Calculated properties

MgLaRu$_{2}$Ge$_{2}$ (P4mm) | HSEsol | D(E) averaged from about 0.4 eV below to about 0.4 eV above E$_{F}$: 0.311 states/eV per atom
Nb$_{2}$W$_{4}$C$_{3}$N$_{3}$ (P3m1), substitutional Ta impurity at the Nb site (next to 6 C), 25% Ta doping | MS1 | D(E) averaged from about 0.4 eV below to about 0.4 eV above E$_{F}$: 0.250 states/eV per atom
Zr$_{6}$PtPd (Pm$\bar{3}$), neutral Pd antisite on the Zr site, 32-site supercell, all Δμ = 0 relative to the elemental phases | DFT-HSE06 (remark: doubtful: it includes the strain energy of another functional's geometry) | defect formation energy: -1.05 eV
Mg$_{3}$Hf$_{2}$ (R$\bar{3}$m), substitutional W impurity at the Hf site, 1-in-14 replacement | DFT (LDA) | D(E) averaged from about 0.4 eV below to about 0.4 eV above E$_{F}$: 0.699 states/eV per atom
Mg$_{4}$Au$_{2}$Zn (R$\bar{3}$m), neutral vacant Mg site (13-fold site), 28-site supercell, all Δμ = 0 relative to the elemental phases | DFT-HSE06 (remark: doubtful: it includes the strain energy of another functional's geometry) | defect formation energy: 1.19 eV
GaSF (Pnnm), substitutional P impurity at the S site, 1-in-8 replacement | HSE06+D3 | calculated largest spacing between adjacent energy levels near the Fermi level: 2.285 eV | calculated E$_{LUMO}$ − E$_{HOMO}$: 2.285 eV | total spin magnetic moment of the cell: 1 μB | largest local spin magnetic moment μ$_{spin}$: 0.405 μB
TaV$_{4}$Mo$_{5}$ (P4/mmm) | PET-MAD-S 1.6 (machine-learned potential) | formation energy: -0.13 eV/atom
ScRuNiSi$_{2}$ (I$\bar{4}$m2) | HSE12s | calculated band-gap energy: 0.00 eV
(11$\bar{2}$0)-oriented Mg$_{2}$Cd$_{3}$SSe$_{4}$ surface (R3m), 6.3 Å slab | PET-MAD-S 1.6 (machine-learned potential) | surface energy γ: 0.48 J/m^2
Zr$_{3}$VN$_{4}$ (R$\bar{3}$m), substitutional Ti impurity at the vanadium site, 1-in-4 replacement | DFT-HSE06 (remark: doubtful) | total spin magnetic moment of the cell: 6.202 μB | largest local spin magnetic moment μ$_{spin}$: 1.875 μB
La$_{2}$Cu$_{2}$GeSn (P$\bar{6}$m2), neutral Ge antisite on the Sn site, 24-atom supercell | HISS | D(E) averaged from about 0.4 eV below to about 0.4 eV above E$_{F}$: 0.224 states/eV per atom
Sr2Ir4CuSb3 (P-4m2) | DFT-PBEsol | cell volume per atom: 20.5 Å³ per atom
SnTe$_{3}$ (P4/nmm) | r2SCAN+SOC | D(E) averaged from about 0.2 eV below to about 0.2 eV above E$_{F}$: 0.417 states/eV per atom
CaYSe$_{2}$ (R$\bar{3}$m), substitutional Cl impurity at the Se site, 1-in-14 replacement | SevenNet-0 (machine-learned potential) | energy of substitution: 0.95 eV
(100)-oriented In$_{2}$AlAs$_{3}$ surface (C2), 12.6 Å slab | HSE12 | calculated minimum vertical band gap: 1.822 eV
V15W (Cmmm), neutral V vacancy (site 4 of 7), 32-atom cell | HISS | D(E) averaged from about 0.4 eV below to about 0.4 eV above E$_{F}$: 1.007 states/eV per atom